r²SCAN predicts that the (110) L10 CuNi surface (7.0 Å thick layer) has a density of states N(E) averaged over approximately EF ± 0.2 eV of 1.354 states/eV per atom.
PBEsol gives the (112̄0) WTiC surface (P3m1, trigonal) (4.5 Å thick layer) a density of states N(E) averaged over approximately EF ± 0.2 eV of 0.773 states/eV per atom.
r²SCAN predicts that a (11-20) film of calcium disilicide (thickness ≈ 8 Å, Cd substituted for the outermost Ca) (remark: doubtful) has a density of states N(E) averaged over approximately EF ± 0.2 eV of 0.236 states/eV per atom.
r²SCAN gives the (100) InAg surface (C2/m, monoclinic) (14.3 Å thick layer) a density of states N(E) averaged over approximately EF ± 0.2 eV of 0.301 states/eV per atom.
PBE predicts that B27-titanium monoboride has a density of states N(E) averaged over approximately EF ± 0.2 eV of 0.495 states/eV per atom.
LDA gives the (111) surface of L12 PtNi3 (Pm-3m) (4.2 Å film) a density of states N(E) averaged over approximately EF ± 0.2 eV of 1.833 states/eV per atom, a spin polarization near EF of -77.48 % and a maximum spin magnetic moment on a single atom of 0.738 μ_B.
PBEsol gives beta-molybdenum monoboride a density of states N(E) averaged over approximately EF ± 0.2 eV of 0.446 states/eV per atom and a ⟨vF⟩ of 5.859 10⁵ m/s.
PBEsol predicts that the (110) CoFeB surface (Fmmm, orthorhombic) (7.1 Å thick layer) has a density of states N(E) averaged over approximately EF ± 0.2 eV of 0.758 states/eV per atom, a spin polarization near EF of -32.92 % and a maximum spin magnetic moment on a single atom of 2.522 μ_B.
PBEsol predicts that the (100) FeB-type hafnium monosilicide surface (10.3 Å thick layer) has a density of states N(E) averaged over approximately EF ± 0.2 eV of 0.466 states/eV per atom.
PBE predicts that the (100) ordered TiSi₀.₅Ge₀.₅ surface (C2/m, monoclinic) (8.7 Å thick layer) has a density of states N(E) averaged over approximately EF ± 0.2 eV of 0.756 states/eV per atom.
PBE predicts that ordered Hf₀.₅Ti₀.₅N (P4/mmm, tetragonal) has a density of states N(E) averaged over approximately EF ± 0.2 eV of 0.416 states/eV per atom and a ⟨vF⟩ of 7.279 10⁵ m/s.
PBEsol predicts that a (10-10) film of ZrN (about 8 Å thick, with P for the outermost N) has a density of states N(E) averaged over approximately EF ± 0.2 eV of 0.469 states/eV per atom.